ωB97M-V with measured sublimation enthalpies and rev-vdW-DF2's formation energy of the solid run on reaction Ru(C6H6)(chd)(g) + SiH3CH3(g) → RuSi(s) + 13/6 C6H6(g) + 7/2 H2(g), chd: 1,3-cyclohexadiene (remark: this method missed its lab check) finished: ΔHr at 298 K = -2.00 eV
HSE06 (partly with r2SCAN force constants) + T-matrix and Boltzmann transport run on wurtzite zinc(II) oxide, arsenic dopant on an oxygen site, charge q = 0, spin moment 1 μB, orientationally averaged (remark: the same calculation in r2SCAN missed its lab check; leaves out scattering by the defect's spin or reorientation) finished: phonon thermal conductivity at 300 K and a defect density of 1 × 10¹⁷ cm⁻³ = 54.0 W/m·K, κph (T = 300 K, n_def = 1 × 10¹⁸ cm⁻³) = 52.5 W/m·K, phonon contribution to the thermal conductivity at 300 K with 1 × 10¹⁹ defects per cm³ = 43.9 W/m·K, κL at 300 K with 1 × 10²⁰ defects/cm³ = 24.9 W/m·K, κL at 300 K with 1 × 10²¹ defects/cm³ = 8.83 W/m·K